Computed values

[VASP (PBEsol, Makov-Payne)] threefold-coordinated N adjacent to Nb in 3 nm HfO2 on 1 nm SiO2: log10 of the threshold drift in mV = -0.386, log10 of the gate leakage in A/cm² = -2.16, log10 of the telegraph noise in µV = 2.13